Computed values

With HSE06 hybrid DFT, we obtain for GeSiC (space group P3m1, trigonal) (under 6 GPa) a V/N of 13.5 Å³ per atom.

Calculations on Ti<sub>6</sub>Al<sub>3</sub>C<sub>2</sub>N (space group Cm, monoclinic) with r²SCAN+D3(BJ) yield a V/N of 13.4 Å³ per atom.

With r²SCAN+D3(BJ)-ATM, we obtain for C14 Be<sub>2</sub>V a V/N of 9.5 Å³ per atom.

With DFT-LDA, we obtain for Zn<sub>2</sub>Hg<sub>4</sub>STe<sub>5</sub> (space group P3m1, trigonal) a V/N of 30.1 Å³ per atom.

With r2SCAN meta-GGA, we obtain for YCuOSe (space group P4/nmm, tetragonal) a V/N of 16.4 Å³ per atom.

Calculations on Cs2TlTaSe4 (space group I-42m) with r²SCAN+D3(BJ)-ATM yield a V/N of 36.8 Å³ per atom.

With PET-OMAD-S (machine-learned potential), we obtain for B2NP (space group Pmc21) (-2.4% biaxial strain in the (100) plane) a V/N of 8.2 Å³ per atom.

With DFT (PBEsol), we obtain for CdTi<sub>2</sub>Mo (space group P4/mmm, tetragonal) a V/N of 16.8 Å³ per atom.